Relaxed structures from a DFT study of interstitial H near the interface of HfO2 on Si(001)

They can include metastable forms and reference structures, such as a clean host or a free molecule. Learned potentials proposed many of the starting structures, and made any amorphous part.

A periodic cell (H5Hf39O90Si104, net moment 1 μB), relaxed in HSE06:
238
Lattice="10.8885 0 0 0 10.8885 0 -0.3885 -0.5417 31.6355" pbc="T T T"
H 8.85 8.39 0.042
Si 7.417 7.991 0.072
O 1.392 9.313 0.216
O 1.246 4.127 0.307
Si 5.456 10.591 0.395
Si 2.451 3.038 0.538
Si 0.226 10.438 0.452
Si 0.038 5.166 0.682
Si 2.446 8.175 0.729
Si 7.513 3.109 0.78
Si 5.832 4.834 0.754
Si 1.3 1.279 1.695
Si 6.613 1.234 1.838
Si 9.373 3.974 1.942
Si 6.715 6.694 1.904
Si 4.013 9.442 1.891
Si 4.009 4.002 1.982
Si 1.212 6.696 2.018
Si 9.559 9.539 1.981
Si 8.063 -0.052 3.194
Si 2.631 -0.027 3.182
Si 10.79 2.556 3.168
Si 5.348 8.063 3.243
Si 5.287 2.556 3.295
Si 2.652 5.38 3.31
Si 8.124 5.423 3.297
Si 10.769 8.091 3.333
Si 9.416 1.282 4.588
Si 1.243 3.966 4.561
Si 6.69 4.008 4.569
Si 3.98 6.753 4.649
Si 1.28 9.49 4.589
Si 6.719 9.451 4.564
Si 3.937 1.254 4.66
Si 9.435 6.747 4.695
Si 10.765 -0.078 5.946
Si 8.064 2.666 5.938
Si 5.347 -0.101 5.951
Si 2.583 2.645 5.973
Si 10.81 5.345 5.962
Si 5.334 5.358 5.962
Si 2.615 8.123 5.972
Si 8.043 8.117 5.979
Si 1.215 1.293 7.314
Si 6.694 1.294 7.301
Si 3.954 4.012 7.327
Si 9.418 4.017 7.306
Si 1.257 6.735 7.324
Si 6.683 6.745 7.311
Si 3.981 9.458 7.324
Si 9.408 9.466 7.334
Si 2.598 -0.062 8.64
Si 8.061 5.393 8.64
Si 8.039 -0.061 8.688
Si 5.323 2.645 8.67
Si 10.76 2.662 8.67
Si 2.606 5.379 8.699
Si 5.315 8.088 8.675
Si 10.761 8.091 8.676
Si 3.927 1.29 10.02
Si 9.402 1.319 10.03
Si 1.221 4.014 10.049
Si 6.696 4.049 9.987
Si 9.396 6.728 10.038
Si 1.251 9.47 10.002
Si 6.649 9.46 10.037
Si 3.973 6.742 10.055
Si -0.096 -0.039 11.347
Si 5.261 -0.068 11.388
Si 2.579 2.643 11.401
Si 8.051 2.72 11.354
Si -0.132 5.381 11.414
Si 5.34 5.364 11.387
Si 2.596 8.121 11.374
Si 7.986 8.059 11.371
Si 6.607 1.405 12.629
Si 9.383 9.471 12.593
Si 3.963 4.006 12.726
Si 1.266 6.75 12.731
Si 1.223 1.297 12.797
Si 9.391 4.036 12.799
Si 6.653 6.705 12.808
Si 3.908 9.461 12.796
Si 8.007 0.019 13.806
Si 10.713 8.131 13.962
Si 5.293 2.675 14.131
Si 2.666 5.389 14.086
Si 5.243 8.059 14.139
Si 2.564 -0.055 14.198
Si -0.102 2.7 14.164
Si 8.018 5.349 14.206
Si 6.691 9.58 15.152
Si 9.257 1.299 15.29
Si 9.477 6.761 15.407
Si 1.131 9.405 15.438
Si 1.321 4.082 15.503
Si 3.975 1.297 15.558
Si 6.606 4.012 15.602
Si 3.933 6.7 15.621
Si 8.12 8.337 16.438
Si 1.994 7.592 16.641
Si 10.327 10.586 16.568
Si 5.558 -0.018 16.742
Si 0.339 5.853 16.702
Si 7.697 2.28 16.763
Si 2.912 2.956 16.877
Si 5.142 5.194 17.096
O 9.181 9.477 17.205
O 6.654 1.097 17.299
O 6.98 7.656 17.328
O 4.03 4.008 17.554
O 10.564 0.43 18.022
H 8.4 2.814 17.952
H 2.191 8.006 18.047
O 4.994 9.911 17.961
O -0.038 5.418 18.207
O 2.32 2.328 18.259
O 5.713 5.766 18.517
Hf 5.957 8.024 19.019
Hf 9.189 10.268 19.317
O 7.69 9.006 19.401
Hf 0.968 1.427 19.455
O 1.654 10.332 19.545
O 3.893 7.936 19.57
Hf 3.66 10.042 19.718
O 10.548 2.867 19.782
O 8.047 0.934 19.9
O 4.3 1.106 19.935
O 8.562 6.176 19.858
Hf 10.092 4.887 19.958
O 5.943 3.045 20.057
Hf 3.908 3.213 20.209
O 10.08 8.791 20.315
O 2.455 4.604 20.477
Hf 6.809 4.987 20.458
O 8.481 3.803 20.64
O 5.473 9.784 20.623
O 6.496 7.15 20.726
O 10.458 0.418 20.778
Hf 6.211 0.962 20.796
O 2.058 2.024 21.055
O 4.788 5.097 21.053
Hf 3.314 6.663 21.135
Hf 8.351 7.887 21.174
Hf 9.179 2.046 21.384
O 0.315 5.326 21.537
Hf 0.826 9.624 21.481
O 1.494 7.693 21.572
O 2.917 10.122 21.641
O 7.626 9.928 21.878
O 7.289 1.979 22.218
O 4.007 2.927 22.236
Hf 1.626 3.864 22.276
O 4.405 7.72 22.301
O 9.117 6.398 22.427
O 6.881 4.949 22.501
O -0.261 2.876 22.555
O 5.199 0.519 22.651
Hf 3.158 0.928 22.741
Hf 5.679 9.175 22.729
O 3.003 5.487 22.926
O 10.17 8.784 22.862
Hf 0.139 6.819 23
Hf 4.976 4.568 23.217
O 7.388 8.003 23.227
O 1.034 -0.182 23.265
O 9.196 0.822 23.429
O 1.998 2.328 23.669
Hf 8.592 9.802 23.721
Hf 7.834 6.038 24.016
Hf 6.787 1.547 24.149
Hf 0.176 1.552 24.099
O 0.837 5.1 24.067
O 1.599 7.794 24.337
O 5.889 3.276 24.439
O 6.676 10.421 24.396
O 3.235 -0.127 24.52
O 5.726 6.042 24.46
O 4.905 8.71 24.687
O 9.923 6.7 24.849
Hf 2.574 6.054 24.953
O 3.664 4.344 25.099
O 8.532 4.478 25.278
Hf 1.588 9.651 25.25
O 0.219 2.929 25.554
O 5.171 1.375 25.691
O 8.813 9.677 25.724
O 0.685 0.482 25.805
O 7.975 1.589 25.824
Hf 10.516 4.877 25.797
O 7.639 7.137 25.783
Hf 4.7 10.346 25.894
Hf 5.647 7.335 25.976
Hf 4.437 3.098 26.405
O 3.647 6.932 26.441
O 1.42 5.736 26.577
Hf 9.385 7.825 26.567
O 0.288 8.812 26.707
O 2.97 9.576 26.778
Hf 7.826 3.356 26.958
O 5.989 4.245 26.982
O 6.13 9.234 27.005
Hf 8 -0.08 27.339
O 2.522 2.757 27.326
Hf 0.49 1.904 27.373
O 9.825 3.471 27.418
O 9.904 6.069 27.541
O 9.798 0.561 27.904
O 6.064 6.794 27.914
O 4.466 0.303 27.983
O 7.127 1.741 28.112
Hf 2.442 6.756 28.146
O 8.883 8.937 28.229
O 1.388 0.278 28.575
O 4.712 2.934 28.713
O 3.762 5.336 28.672
Hf -0.128 9.762 28.704
O 7.86 4.397 28.804
Hf 3.021 10 28.79
Hf 5.936 5.059 28.982
O 1.558 8.518 28.985
Hf 6.114 8.483 29.027
O 6.864 -0.478 29.138
O 0.61 3.044 29.109
Hf 10.221 4.71 29.053
O 4.156 8.327 29.074
Hf 2.61 3.649 29.157
O 1.299 5.432 29.205
Hf 5.619 1.188 29.286
O 6.702 6.821 30.236
O 4.472 -0.142 30.648
O 10.22 10.179 30.589
O 2.814 2.401 30.741
O 5.239 4.57 30.82
H 7.34 2.244 30.939
O 9.846 5.149 30.958
H 2.69 6.959 31.197
O 6.134 8.874 31.453

A periodic cell (H9Hf78O180Si208, charge +1), relaxed in HSE06:
475
Lattice="10.8885 10.8885 0 -10.8885 10.8885 0 -0.3885 -0.5417 31.6355" pbc="T T T"
O 1.359 9.376 0.182
O 1.133 15.076 0.231
O 1.341 20.251 0.185
O 1.189 4.143 0.299
Si -3.25 8.391 0.393
Si 0.169 10.486 0.398
Si -5.515 10.72 0.445
Si 5.445 10.691 0.439
Si 0.181 21.386 0.406
Si 2.352 14.003 0.533
Si 2.407 3.08 0.559
Si 7.679 8.426 0.586
Si -0.051 16.141 0.634
Si -0.018 5.191 0.655
Si 2.405 8.23 0.698
Si -5.041 15.875 0.741
Si 5.832 15.855 0.733
Si 2.405 19.125 0.713
Si -3.443 14.08 0.763
Si 7.452 14.072 0.766
Si 1.243 1.324 1.694
Si -1.554 9.485 1.692
Si 1.224 12.224 1.67
Si 9.381 9.534 1.784
Si -1.579 4.039 1.939
Si 3.979 4.118 1.931
Si -4.192 6.797 1.896
Si -6.948 9.515 1.897
Si 3.961 9.506 1.868
Si -4.347 12.233 1.861
Si 6.569 12.217 1.87
Si -1.581 14.944 1.924
Si 3.954 14.997 1.916
Si 1.142 6.756 1.966
Si 6.687 6.787 1.968
Si 1.145 17.651 1.978
Si -2.863 10.876 3.117
Si -0.159 13.513 3.145
Si -0.155 2.616 3.159
Si -5.597 8.129 3.238
Si -0.256 8.161 3.202
Si -8.33 10.915 3.192
Si 2.566 10.923 3.155
Si 8.029 10.897 3.176
Si -0.233 19.045 3.248
Si -2.836 5.482 3.301
Si 2.59 5.456 3.275
Si 5.279 8.146 3.267
Si 5.209 13.547 3.271
Si -5.665 13.56 3.29
Si 2.591 16.337 3.28
Si -2.82 16.359 3.334
Si 1.201 4.026 4.534
Si -4.213 9.522 4.529
Si 1.169 9.536 4.501
Si -1.528 12.206 4.539
Si 1.197 14.912 4.534
Si 1.178 20.425 4.545
Si 3.909 6.811 4.639
Si 6.675 9.525 4.558
Si -7.008 12.219 4.637
Si 3.876 12.211 4.628
Si 9.378 12.217 4.578
Si -4.257 14.953 4.588
Si 6.625 14.955 4.562
Si 3.917 17.703 4.628
Si -1.502 6.814 4.657
Si -1.496 17.701 4.685
Si -0.126 5.407 5.929
Si -2.897 8.177 5.949
Si 2.515 8.184 5.922
Si -5.59 10.852 5.92
Si -0.178 10.86 5.914
Si 5.29 10.858 5.93
Si 10.712 10.858 5.946
Si -2.879 13.578 5.915
Si 8.001 13.594 5.915
Si -0.119 16.288 5.943
Si 5.273 16.305 5.949
Si 2.531 19.062 5.936
Si 2.528 2.706 5.962
Si 5.274 5.422 5.961
Si 7.992 8.175 5.97
Si 2.527 13.59 5.956
Si 1.172 1.341 7.3
Si -1.518 4.063 7.268
Si 3.905 4.062 7.317
Si -4.253 6.798 7.285
Si 1.204 6.782 7.303
Si 6.634 6.798 7.299
Si -6.967 9.508 7.278
Si -1.529 9.514 7.307
Si 3.911 9.507 7.275
Si 9.358 9.512 7.328
Si -4.244 12.221 7.289
Si 1.166 12.224 7.286
Si 6.643 12.229 7.291
Si -1.516 14.941 7.271
Si 3.905 14.948 7.31
Si 1.212 17.667 7.313
Si -0.179 2.708 8.648
Si -2.873 5.436 8.613
Si -5.628 8.137 8.644
Si 5.253 8.14 8.646
Si -8.331 10.869 8.623
Si 2.55 10.87 8.619
Si -0.175 13.59 8.649
Si -2.872 16.317 8.616
Si 2.558 5.428 8.685
Si -0.177 8.136 8.658
Si -2.893 10.866 8.672
Si 7.989 10.871 8.679
Si -5.609 13.578 8.657
Si 5.276 13.581 8.658
Si 2.563 16.31 8.689
Si -0.172 19.02 8.667
Si -1.527 1.358 10.013
Si -4.23 4.088 9.969
Si 1.179 4.051 10.027
Si -6.951 6.78 10.036
Si -1.533 6.763 10.016
Si 3.933 6.781 10.037
Si -9.673 9.505 9.985
Si -4.283 9.494 10.013
Si 1.212 9.505 9.982
Si 6.6 9.496 10.015
Si -6.998 12.214 10.004
Si -1.526 12.242 10.011
Si 3.887 12.214 10.001
Si 1.181 14.935 10.028
Si -4.23 14.973 9.971
Si -1.532 17.646 10.019
Si -0.133 -0.006 11.331
Si -2.874 2.756 11.341
Si -0.133 10.881 11.332
Si -2.873 13.641 11.341
Si 2.541 2.678 11.384
Si -5.583 5.398 11.374
Si -0.168 5.415 11.398
Si 5.304 5.397 11.372
Si -2.942 8.092 11.352
Si 7.944 8.091 11.35
Si -8.326 8.153 11.362
Si 2.559 8.155 11.362
Si -5.66 10.854 11.373
Si 5.224 10.855 11.374
Si 2.541 13.564 11.387
Si -0.167 16.299 11.399
Si -1.535 9.493 12.577
Si 9.352 9.493 12.574
Si -4.308 12.316 12.616
Si 6.579 12.318 12.615
Si 3.935 4.029 12.71
Si 1.241 6.769 12.716
Si 3.935 14.917 12.71
Si 1.242 17.656 12.715
Si 1.192 1.325 12.781
Si -1.525 4.063 12.784
Si -4.262 6.731 12.794
Si 6.625 6.731 12.793
Si -7.006 9.488 12.78
Si 3.88 9.488 12.781
Si 1.192 12.212 12.782
Si -1.525 14.949 12.784
Si -2.904 10.931 13.796
Si 7.983 10.931 13.794
Si -0.2 8.147 13.944
Si -0.201 19.035 13.942
Si 2.644 5.407 14.082
Si -5.67 8.084 14.128
Si 5.217 8.083 14.128
Si -5.622 13.582 14.118
Si 5.267 13.582 14.12
Si 2.643 16.294 14.083
Si -0.129 2.725 14.156
Si -2.893 5.373 14.194
Si -8.349 10.859 14.181
Si 2.538 10.859 14.183
Si -0.13 13.613 14.157
Si -2.894 16.26 14.192
Si -4.216 9.595 15.138
Si 6.672 9.594 15.138
Si -1.651 1.319 15.282
Si -1.65 12.207 15.284
Si -1.424 6.771 15.394
Si -9.774 9.418 15.409
Si 1.115 9.418 15.413
Si -1.424 17.658 15.392
Si 1.305 4.092 15.502
Si -6.93 12.193 15.546
Si 3.959 12.192 15.547
Si 1.303 14.979 15.503
Si -4.298 4.025 15.583
Si -6.968 6.717 15.614
Si 3.922 6.716 15.616
Si -4.299 14.913 15.583
Si -2.782 8.348 16.419
Si 8.107 8.348 16.418
Si -0.569 10.597 16.546
Si 10.319 10.597 16.543
Si 1.983 7.613 16.631
Si 1.982 18.502 16.63
Si 0.329 5.865 16.698
Si -5.342 10.875 16.735
Si 5.547 10.875 16.736
Si 0.328 16.754 16.699
Si -3.214 13.179 16.758
Si 7.675 13.179 16.757
Si 2.909 2.964 16.876
Si 2.908 13.851 16.877
Si 5.141 5.2 17.091
Si 5.138 16.088 17.088
O -1.719 9.489 17.189
O 9.17 9.488 17.189
O -3.91 7.659 17.32
O 6.983 7.663 17.327
O -4.258 11.999 17.299
O 6.631 11.999 17.299
O 4.03 4.015 17.553
O 4.028 14.904 17.551
H -2.515 2.829 17.948
H -2.519 13.72 17.95
O -0.3 0.414 18.008
H 2.184 8.043 18.033
O -5.891 9.904 17.956
O 5 9.905 17.959
O -0.301 11.303 18.011
H 2.183 18.934 18.03
O -0.033 5.415 18.205
O -0.035 16.306 18.207
O 2.349 2.32 18.27
O 2.351 13.208 18.273
O -5.161 5.754 18.514
O 5.732 5.753 18.516
Hf -4.916 7.997 19.022
Hf 5.977 7.997 19.029
Hf -1.667 10.227 19.296
Hf 9.226 10.224 19.295
Hf 0.992 1.393 19.443
O -3.173 8.973 19.406
O 7.719 8.973 19.417
Hf 0.993 12.28 19.445
O -9.216 10.297 19.536
O 1.674 10.296 19.533
O -6.983 7.896 19.572
O 3.909 7.893 19.573
Hf -7.211 10.001 19.701
Hf 3.677 9.998 19.701
O -0.318 2.833 19.778
O -0.315 13.722 19.781
Hf -0.779 4.852 19.949
O -2.314 6.142 19.85
O -2.809 11.777 19.888
O 8.078 11.769 19.888
O -6.565 11.952 19.947
O -2.309 17.032 19.862
O 4.322 11.949 19.953
O -4.923 13.897 20.048
O 5.962 13.896 20.042
Hf -0.774 15.74 19.954
Hf -6.954 14.058 20.2
Hf 3.933 14.058 20.203
O -0.783 8.747 20.299
O -0.781 19.635 20.306
Hf -4.065 4.952 20.441
Hf -4.061 15.841 20.448
O 2.482 4.566 20.484
O 2.478 15.45 20.487
O -2.389 3.769 20.635
O -5.402 9.732 20.619
O 5.486 9.728 20.622
O -2.385 14.659 20.642
O -4.375 7.118 20.729
O 6.516 7.119 20.738
O -0.404 0.377 20.766
O -0.402 11.265 20.768
Hf -4.648 11.788 20.778
Hf 6.24 11.785 20.777
O 4.809 15.948 21.049
O 2.082 1.978 21.052
O 4.813 5.059 21.05
Hf 3.334 6.616 21.128
O 2.084 12.865 21.056
Hf 3.335 17.508 21.131
Hf -2.513 7.843 21.16
Hf -2.508 18.73 21.169
Hf -1.682 2.008 21.364
Hf -1.68 12.895 21.369
O 0.337 5.269 21.533
Hf -10.038 9.579 21.467
Hf 0.85 9.575 21.464
O 0.337 16.162 21.54
O 1.514 7.642 21.569
O -7.95 10.073 21.626
O 2.938 10.073 21.625
O 1.511 18.534 21.578
O -3.271 9.887 21.888
O 7.607 9.887 21.906
O -3.573 12.82 22.192
O 7.314 12.821 22.187
O -6.859 13.776 22.234
O 4.035 13.775 22.237
Hf 1.656 3.807 22.273
O -6.472 7.671 22.321
O 4.414 7.669 22.326
Hf 1.657 14.698 22.277
O -1.753 6.352 22.415
O -1.755 17.24 22.43
O -3.994 4.936 22.491
O -3.993 15.823 22.5
O -0.229 2.816 22.552
O -5.65 11.362 22.646
O 5.244 11.361 22.647
O -0.224 13.706 22.553
Hf -5.19 9.112 22.746
Hf 5.696 9.103 22.75
Hf -7.696 11.757 22.729
Hf 3.196 11.758 22.724
O -0.703 8.733 22.844
O 3.034 5.442 22.925
O 3.032 16.333 22.928
O -0.713 19.624 22.85
Hf 0.155 6.763 22.987
Hf 0.154 17.655 22.995
O -3.475 7.958 23.238
Hf -5.883 15.417 23.211
Hf 5.009 15.422 23.214
O 7.41 7.956 23.252
O -9.817 10.637 23.26
O 1.076 10.632 23.264
O -1.655 11.647 23.398
O 9.224 11.644 23.404
O 2.033 2.253 23.666
Hf 8.613 9.748 23.717
Hf -2.271 9.751 23.707
O 2.038 13.138 23.669
Hf -3.053 6.007 24.01
Hf -3.056 16.892 24.022
Hf 0.206 1.476 24.077
O 0.867 5.044 24.052
Hf -4.116 12.372 24.098
Hf 0.209 12.364 24.077
Hf 6.767 12.374 24.09
O 0.864 15.936 24.06
O 1.636 7.725 24.339
O 1.626 18.62 24.349
O -4.211 10.354 24.421
O 6.659 10.353 24.448
O -4.953 14.117 24.409
O 5.957 14.127 24.41
O -5.152 5.987 24.513
O 5.733 5.976 24.524
O -7.585 10.633 24.487
O 3.32 10.609 24.472
O -0.953 6.645 24.833
O -5.911 8.583 24.754
O 4.994 8.557 24.773
O -0.957 17.536 24.848
Hf 2.611 5.994 24.936
Hf 2.611 16.889 24.942
O 3.654 4.245 25.071
O 3.662 15.142 25.073
O -2.341 4.413 25.212
Hf 1.66 9.58 25.235
O -2.341 15.302 25.23
Hf -9.228 9.586 25.254
O 0.255 2.854 25.535
O 0.242 13.743 25.536
O -5.753 12.205 25.606
O 5.121 12.213 25.589
O -2.027 9.607 25.7
O 8.847 9.6 25.716
Hf -0.373 4.796 25.759
O -3.229 7.038 25.837
O -10.162 11.289 25.787
O 0.747 11.293 25.785
O -2.905 12.405 25.771
O 7.981 12.396 25.767
Hf -0.368 15.689 25.765
Hf -6.104 10.26 25.892
Hf 4.799 10.26 25.872
O -3.237 17.917 25.859
Hf -5.202 7.249 26.096
Hf 5.676 7.22 26.113
Hf -6.497 13.885 26.364
Hf 4.393 13.891 26.37
O 1.411 5.649 26.536
O -7.225 6.829 26.485
O 3.664 6.804 26.503
O 1.417 16.549 26.549
Hf -1.467 7.766 26.558
Hf -1.473 18.654 26.571
O 0.354 8.714 26.716
O 0.338 19.61 26.733
Hf -3.081 3.288 26.849
O -7.834 9.489 26.781
O 3.066 9.479 26.762
O -4.945 4.17 26.908
Hf -3.075 14.171 26.871
O -4.947 15.056 26.902
O -4.657 9.185 27.049
O 6.207 9.156 27.089
Hf 0.498 1.822 27.349
O 2.531 2.685 27.34
Hf -2.864 10.745 27.307
Hf 8.038 10.77 27.307
Hf 0.5 12.707 27.344
O 2.531 13.577 27.329
O -1.102 3.376 27.351
O -1.096 14.275 27.366
O -0.982 5.985 27.505
O -0.978 16.87 27.528
O -1.051 0.484 27.864
O -6.377 11.191 27.949
O 4.521 11.194 27.938
O -1.048 11.377 27.855
O -3.763 12.581 28.039
O 7.128 12.59 28.031
Hf 2.314 6.631 28.109
O -4.767 6.723 28.116
Hf 2.355 17.548 28.113
O 6.161 6.716 28.179
O -1.967 8.897 28.204
O 8.903 8.87 28.234
O 1.451 11.1 28.541
O -9.447 11.095 28.554
O -3.049 4.322 28.733
O 3.678 5.274 28.702
Hf -0.065 9.715 28.679
Hf 3.119 9.924 28.745
O 3.693 16.169 28.681
Hf -0.055 20.599 28.69
Hf -7.757 9.923 28.797
O -6.141 13.824 28.807
O 4.738 13.827 28.783
O -3.06 15.217 28.76
Hf -5.023 4.879 28.889
Hf -5.054 15.73 28.891
Hf -0.799 4.614 29.017
O -9.239 8.448 28.989
O 1.666 8.442 28.969
Hf -0.742 15.497 29.015
O 0.54 2.961 29.08
Hf 6.366 8.508 29.133
O 0.559 13.854 29.075
Hf 2.538 14.495 29.147
Hf 2.509 3.597 29.161
O 1.205 5.34 29.181
O -6.508 8.438 29.248
Hf -4.528 8.471 29.178
O -3.935 10.427 29.181
O 6.971 10.442 29.172
O 1.224 16.24 29.186
O 4.432 8.5 29.273
Hf -5.233 12.03 29.281
Hf 5.654 12.053 29.272
O -3.407 7.37 30.502
O -0.654 10.229 30.511
O 10.213 10.216 30.527
H -2.553 17.505 30.596
O -6.431 10.863 30.663
O 4.546 10.889 30.692
O -3.213 18.223 30.658
O -5.499 4.841 30.807
O -8.116 13.322 30.762
O 2.751 13.335 30.756
O -5.443 15.805 30.827
O -1.105 5.102 30.912
H -3.615 13.217 30.919
H 7.274 13.19 30.923
O -1.16 16.134 30.899
H 2.655 7.011 31.172
H 2.66 17.903 31.192
O -4.794 9.028 31.606
O 6.176 8.965 31.556
